Computed values

rutile GeO2 in P42/mnm, Ag on Ge's site, charge 0, spin 1/2, about D2h symmetry, nucleus: Ge with 6 O at 1.82 to 1.92 Å, 3.48 Å from the atom with the most spin, mean of 4 alike
functional: r2SCAN on HSE06 geometries
e²qQ/h of ⁷³Ge: 27.5 MHz
Voronoi spin population of the atom: 0.002 electrons